First-principles data

formula; symmetry; system; functional; remark; result
HfN; Fm-3m; beryllium-on-nitrogen substitution; r2SCAN; not checked against measurements; solution energy (against bulk Be and N2) 4.38 eV
Ti2AlN; P63/mmc; interstitial C, most stable site, C takes a site of N and pushes that atom out, C next to 6 Ti, host N displaced off the lattice sites, C taken from CH4 with release of H2; r2SCAN; "not checked against measurements; the lowest interstitial has a host atom off its site, which may take a high barrier to reach; in the undisturbed crystal it would dissolve less, bind to vacancies more strongly and perhaps move faster"; "solution energy (without zero-point energy) 1.70 eV; solution energy (with zero-point energy) 1.15 eV"
RhAl; Pm-3m; Fe on Rh's site, rich limits set by the pure elements or spontaneous vacancies, ignoring other compounds; r2SCAN; not checked against measurements; "solution energy (Rh-rich, Fe from bulk Fe) 1.59 eV; solution energy (Al-rich, Fe from bulk Fe) -0.19 eV"
extra In atom in densified amorphous SiO2; -; q = +3, midgap Fermi level, mean over the most stable site in each supercell; r2SCAN; "not checked against measurements; the glass is a bond-switching model"; "solution energy (against bulk In) 5.53 eV; solution energy (against a free In atom) 3.13 eV"
Ti5Si3; P63/mcm; Y on Si's site; optB86b-vdW on r2SCAN geometries; not checked against measurements; solution energy (against bulk Y and bulk Si) 5.06 eV
Mo2C; Pbcn; Zr on Mo's site; PBEsol on r2SCAN geometries; not checked against measurements; solution energy (against bulk Zr and bulk Mo) -0.78 eV
Ta4N5; I4/m; Y on Ta's site; r2SCAN; not checked against measurements; solution energy (against bulk Y and bulk Ta) -0.51 eV
carbon-doped oxide (SiCOH) with one CH3 per Si (amorphous Si22C22O33H66 model); -; one Cl2 molecule, lowest-energy site in one cell, centered 1.91 Å from the nearest atom of the pristine glass, shortest contact Cl–H 2.68 Å; PBE0-D3(BJ) on r2SCAN+rVV10 geometries; "not checked against measurements; the glass is a bond-switching model; for the intact gas, which may also react with the glass"; solution energy (from the free gas, negative if bound) -0.40 eV
HfC; Fm-3m; chromium-on-hafnium substitution; RPBE on r2SCAN geometries; not checked against measurements; solution energy (against bulk Cr and bulk Hf) 3.28 eV
V2N; P-31m; antimony-on-vanadium substitution, chemical potentials bounded by the elemental phases or spontaneous vacancy formation, competing compounds not considered; optB86b-vdW on r2SCAN geometries; not checked against measurements; "solution energy (V-rich, Sb from bulk Sb) 4.96 eV; solution energy (N-rich, Sb from bulk Sb) 3.31 eV"
one additional Ca atom in an amorphous borosilicate network with four B atoms per 15 Si atoms; -; q = +1, midgap Fermi level, mean over the most stable site in each supercell; DD-PBE0 on r2SCAN geometries; "not checked against measurements; the glass is a bond-switching model; charge or spin leaves the guest in some cells"; solution energy (against a free Ca atom) -2.64 eV
single Ag impurity atom in fluorosilicate glass (FSG) (SiOF) with 7% F; -; q = 0, ensemble mean over amorphous models, lowest-energy site in each; r2SCAN+rVV10 on r2SCAN geometries; "not checked against measurements; the glass is a bond-switching model"; "solution energy (against bulk Ag) 2.63 eV; solution energy (against a free Ag atom) -0.54 eV"
added Na atom in a-GeS2; -; q = +1, midgap Fermi level, mean over the most stable site in each supercell; r2SCAN; "not checked against measurements; a learned potential made the glass; the guest binds to a flaw of the glass in some cells; the glass settled further in some cells"; "solution energy (against bulk Na) -1.86 eV; solution energy (against a free Na atom) -2.94 eV"
amorphous LaAlO3; -; one H2O molecule, at one cell's lowest site, centred 2.41 Å from the nearest atom of the undisturbed glass, closest contact H to O 1.53 Å; PBE0-D3(BJ) on r2SCAN+rVV10 geometries; "not checked against measurements; a learned potential made the glass; for the intact gas, which may also react with the glass"; solution energy (from the free gas, negative if bound) -1.12 eV
NiSi2; Fm-3m; rhodium-on-nickel substitution; PBEsol on r2SCAN geometries; not checked against measurements; solution energy (against bulk Rh and bulk Ni) -0.56 eV
ZrSi2; Cmcm; titanium-on-silicon substitution, most favorable crystallographically distinct site, rich conditions limited only by the pure elements or spontaneous vacancies, no other intermetallics or compounds included; PBEsol on r2SCAN geometries; not checked against measurements; "solution energy (Zr-rich, Ti from bulk Ti) -0.36 eV; solution energy (Si-rich, Ti from bulk Ti) 0.78 eV"
Ta2AlC; P63/mmc; iron-on-carbon substitution; r2SCAN; not checked against measurements; solution energy (against bulk Fe and diamond) 6.02 eV
TaN; P-62m; platinum interstitial; RPBE on r2SCAN geometries; "not checked against measurements; may not be converged with the cell's size; it pushes an atom of N off its site"; solution energy (against bulk Pt) 7.26 eV
extra lanthanum atom in porous organosilicate glass (SiCOH) with a 2:3 methyl-to-Si ratio; -; q = 0, ensemble mean over amorphous models, lowest-energy site in each; PBEsol on r2SCAN geometries; "not checked against measurements; the glass is a bond-switching model"; "solution energy (against bulk La) 1.08 eV; solution energy (against a free La atom) -3.66 eV"
TaSi2; P6222; V_Si–O complex, O with 1 neighboring Si, incl. vacancy formation, μ_O from H2O with H2 released, μ_Si from pure Si; r2SCAN+rVV10 on rescaled r2SCAN geometries; not checked against measurements; "solution energy (without zero-point energy) 2.67 eV; solution energy (with zero-point energy from r2SCAN) 2.45 eV"
NbC; Fm-3m; silver-on-niobium substitution; optB86b-vdW on r2SCAN geometries; not checked against measurements; solution energy (against bulk Ag and bulk Nb) 5.90 eV
IrSi; Pnma; In on Si's site, rich limits set by the pure elements or spontaneous vacancies, ignoring other compounds; RPBE on r2SCAN geometries; not checked against measurements; "solution energy (Ir-rich, In from bulk In) 0.70 eV; solution energy (Si-rich, In from bulk In) 2.03 eV"
non-crystalline TiSi2O6; -; one HCl molecule, lowest-energy site in one cell, centered 2.75 Å from the nearest atom of the pristine glass, shortest contact H–O 1.65 Å; PBE0-D3(BJ) on r2SCAN+rVV10 geometries; "not checked against measurements; a learned potential made the glass; bonds of the glass change; for the intact gas, which may also react with the glass"; solution energy (from the free gas, negative if bound) -0.37 eV
VC; Fm-3m; F trapped at a vacancy of V, F next to 5 V and 10 C, host C displaced off the lattice sites, including the vacancy's formation, F taken from F2 gas, removed V referred to the pure element; PBEsol on rescaled r2SCAN geometries; "not checked against measurements; run without spin, though r2SCAN would give the crystal moments"; "solution energy (without zero-point energy) 1.09 eV; solution energy (with zero-point energy from r2SCAN) 1.11 eV"